| Formula | Case | Method | Remark | Result |
|---|---|---|---|---|
| amorphous InGaZnO_x (In/Ga/Zn molar ratio 2/3/1) | Ga atom (with a share of the trapped electrons; neighbours O at 1.90, 1.94 and 1.96 Å; nearest metal In at 2.65 Å; 4.07 Å from the defect) at interstitial H (charge -1; as a hydroxyl; nearest metals Ga at 2.3 Å, Ga at 2.4 Å, In at 2.7 Å, In at 2.8 Å and In at 3.0 Å) | HSE06 on r2SCAN geometries | such values missed their lab check; a learned potential made the glass; metals trap two of the electrons, and in HSE06 such forms are almost never as stable as charge +1; includes a lasting rearrangement of the glass | ⁷¹Ga quadrupole coupling constant (C_Q) -32.9 MHz; η (EFG) 0.59 |
| 4H-carborundum | carbon antisite on the silicon site complexed with a phosphorus atom occupying a silicon lattice site (C_{Si}–P_{Si}), 4H polytype, charge 0, spin 1/2, on the quasi-cubic site of Si and the quasi-cubic site of Si, about C1 symmetry, nucleus: P with 4 C at 1.71 to 1.84 Å, part of the defect, 3.53 Å from the atom with the most spin | PBEsol on HSE06 geometries | this charge is never the stable one; the isotropic part lacks core polarization; in a test radical the isotropic part was over 25% off the all-electron value | isotropic ³¹P hyperfine coupling constant -6.93 MHz; ³¹P anisotropic hyperfine coupling constant b (A∥ = a + 2b) -0.49 MHz |